Simulation summary

r²SCAN gives CaYCu2 in Amm2, #38 a bulk modulus of 52 GPa.

r²SCAN predicts that Y4Ni6Al23 in C2/m has a bulk modulus of 106 GPa.

r2SCAN+U gives CoUO4 in Imma, #74 a bulk modulus of 114 GPa.

r²SCAN predicts that HfAg in P4/nmm has a bulk modulus of 127 GPa.

r²SCAN predicts that V2Ni9Sb in P4/mmm, #123 has a bulk modulus of 210 GPa.

r²SCAN predicts that VWRh2 in P4/mmm, #123 has a bulk modulus of 286 GPa.

r²SCAN predicts that Mg6In5Sn in Immm has a bulk modulus of 47 GPa.

r²SCAN predicts that Pd3Zn4 in R-3m, #166 has a bulk modulus of 127 GPa.

r²SCAN predicts that Ba2PdF6 in Cmce, #64 has a bulk modulus of 60 GPa.

r²SCAN gives HfTaMoIr in F-43m a bulk modulus of 238 GPa.

r²SCAN gives SrZnF6 in P-1, #2 a bulk modulus of 35 GPa.

r2SCAN+rVV10 predicts that Ba4BiPO in I4mm, #107 has a bulk modulus of 38 GPa.

r²SCAN predicts that Zr6C5 in C2/m has a bulk modulus of 192 GPa.

r²SCAN predicts that Mn4P6ON12 in I-43m, #217 has a bulk modulus of 158 GPa.

r²SCAN gives TiTaGe2Sb2 in P4mm, #99 a bulk modulus of 122 GPa.

r²SCAN predicts that La2Ga3 in Cmcm, #63 has a bulk modulus of 59 GPa.